First-principles data

SOGGA gives intermetallic Sc4AgGa2In (R-3m) a ΔE_f of -0.5 eV atom⁻¹.